crystal, symmetry, system, method, remark, result
TiNbRu2, P4/mmm, "(110) surface, 4.3 Å film", GGA-PBE, -, work function 4.29 eV
CdO, -, "(001) film, about 12 Å thick, with Sr for the outermost Cd", revPBE+D3(BJ), -, calculated smallest direct gap 0.701 eV
Hg2MgS2Se, I-4m2, "(100) surface, 6.3 Å film", GGA-PBEsol, -, ionization energy 5.45 eV
Sc2GaAlO6, R3, "Pb substituting for Al, 1 in 4", GGA-PBEsol, -, lattice constant a 5.197 Å; lattice constant c 13.85 Å; mean distance from the doped site to its 6 nearest neighbours 2.289 Å; change in volume per atom 5.904 %
gold indium antimonide (Au3In2Sb), C2/m, -, GGA-PBEsol, -, lattice constant a 8.656 Å; lattice constant b 5.233 Å; lattice constant c 5.762 Å; density 12.44 g/cm³; mean distance to the nearest neighbour 2.840 Å; β of the conventional cell 105.4 °
Hf3TiS8, P2/m, "sheet, 2 layers", PBE+D3(BJ), -, ionization energy 6.17 eV
MgZnO2, R3m, "(11-20) surface, 8.2 Å film", GGA-PBEsol, doubtful: it includes the strain energy of another functional's geometry, surface energy 1.17 J/m2
CdZnAsCl, R3m, "neutral Cd-on-Zn antisite, 28-atom cell, from the pure elements", DFT-LDA, doubtful: it includes the strain energy of another functional's geometry, defect formation energy 0.19 eV